First-principles data

Task: estimate the DFT-PBEsol result for Pb₂ZrSnO₆ (I4mm).
Answer: average volume per atom 14.1 Å³/atom